Computed values

Formula; Symmetry; System; Theory; Remark; Result
ZrTiN2; P4mm, no. 99; tin dopant on a titanium site (site 2 of 4), doped with 25% tin; DFT-HSE06; -; N(E) within ~0.4 eV of EF 0.314 states/eV per atom
YCoBN; P4/nmm, no. 129; neutral cobalt on the yttrium site, cell size N_atoms = 32; DFT-PBEsol; doubtful: this method may have relaxed the cell to another structure than the given one; "N(E) within ~0.4 eV of EF 0.482 states/eV per atom; spin polarization near EF -9.01 %; total spin magnetic moment of the cell 2.005 μB; maximum spin magnetic moment on a single atom 2.000 μB"
IrNi5; P-62m; neutral Ni-on-Ir antisite, 36-atom cell; BEEF-vdW; -; "N(E) within ~0.4 eV of EF 1.500 states/eV per atom; spin polarization near EF -55.19 %; maximum spin magnetic moment on a single atom 0.831 μB"
Hg2Sb2O7 pyrochlore; -; -; DFT-PBEsol; -; N(E) within ~0.4 eV of EF 0.251 states/eV per atom
Rh7Pt5; C2/m; Au substituting for Pt (next to 3 Pt and 9 Rh), 6.67% Au; r2SCAN+rVV10; -; N(E) within ~0.4 eV of EF 1.504 states/eV per atom
Ni2AlO4; I4_1/amd, no. 141; zinc dopant on an aluminum site, 1 out of 4; DFT-PBEsol; -; "N(E) within ~0.4 eV of EF 0.487 states/eV per atom; spin polarization near EF 89.55 %; total spin magnetic moment of the cell 11 μB; maximum spin magnetic moment on a single atom 1.082 μB"
V12AuGa3; Pmmm, no. 47; neutral gallium vacancy (site 2 of 2), cell size N_atoms = 32; r2SCAN+SOC; -; N(E) within ~0.4 eV of EF 1.207 states/eV per atom
TaNi9Sb2; P4/mmm, no. 123; neutral nickel vacancy (site 3 of 4), cell size N_atoms = 48; DFT-PBEsol; -; N(E) within ~0.4 eV of EF 0.645 states/eV per atom
Y2Ta3NbGe4; C222, no. 21; -; DFT-PBEsol; doubtful: it relaxed to a cell whose proportions differ from the given one's by over 8%; "N(E) within ~0.4 eV of EF 0.321 states/eV per atom; enthalpy of mixing ΔH_mix from the I4/mmm end members YTa2Ge2 and YNb2Ge2 -0.087 meV/atom"
Ba2In3Ga4Sn; P-4m2, no. 115; neutral interstitial gallium, cell size N_atoms = 30; HISS; -; N(E) within ~0.4 eV of EF 0.241 states/eV per atom
Ti2Hf2MoC5; R-3m, no. 166; zirconium dopant on a hafnium site, 1 out of 8; HISS; -; N(E) within ~0.4 eV of EF 0.154 states/eV per atom
LaAuZnAs2; P3m1, no. 156; indium dopant on a zinc site, 1 out of 9; HSEsol; doubtful; N(E) within ~0.4 eV of EF 0.164 states/eV per atom
Ba2AuTe2F2; P-4m2, no. 115; neutral barium vacancy, cell size N_atoms = 28; r2SCAN+SOC; -; N(E) within ~0.4 eV of EF 0.462 states/eV per atom
Hf3ZrS5Te3; P3m1; neutral Te-on-S antisite (site 1 of 5), 48-atom cell; r2SCAN+D3(BJ); -; N(E) within ~0.4 eV of EF 0.198 states/eV per atom
Sc2SbBi; P6_3/mmc, no. 194; phosphorus dopant on an antimony site, doped with 12.5% phosphorus; DFT-HSE06; -; N(E) within ~0.4 eV of EF 0.145 states/eV per atom
HfCoSi; Pnma; -; AM05; -; N(E) within ~0.4 eV of EF 0.688 states/eV per atom